First-principles data

Crystal  System  Method  Remark  Energy barrier with respect to the adsorbed state [eV]
Ru (0001), bare  reaction Ru(EtCp)2 → C14H17Ru* + H* (by C-H scission; Ru(EtCp)2 = bis(ethylcyclopentadienyl)ruthenium), 1.01 nm² surface unit cell  r²SCAN+rVV10  this method missed its lab check on barriers; a higher saddle may lie on the way; crowded by its periodic images; the adsorbed molecule has a nearly broken bond  0.34